Computed values

r2SCAN predicts that tetragonal MgLa2N2 (I4/mmm) has a stiffness coefficient c11 of 167 GPa, a stiffness coefficient c12 of 64.4 GPa, a stiffness coefficient c13 of 60.8 GPa, a stiffness coefficient c33 of 127 GPa, a stiffness coefficient c44 of 66.9 GPa and a stiffness coefficient c66 of 60.9 GPa.

r2SCAN predicts that triclinic TiLi2Cs2O4 (P-1) has a stiffness coefficient c24 of -3.2 GPa, a stiffness coefficient c25 of -0.3 GPa, a stiffness coefficient c26 of -1.5 GPa, a stiffness coefficient c34 of 6.4 GPa, a stiffness coefficient c35 of 4.2 GPa and a stiffness coefficient c36 of -2.4 GPa.

r2SCAN+rVV10 gives monoclinic CuGdI (C2/m) a size of the spin moment per gadolinium atom with spin-orbit interaction included of 7.08 Bohr magnetons.

r2SCAN shifted to the HSE06 gap gives monoclinic CrLa4OS6 (Cm) a refractive index n (λ → ∞) of 2.45, an electronic contribution to the dielectric constant of 5.98, a refractive index at 589 nm of 2.59, a birefringence Δn at long wavelengths of 0.043, a Δn(589 nm) of 0.073 and a direct absorption onset at α = 1 μm⁻¹ of 2.17 eV.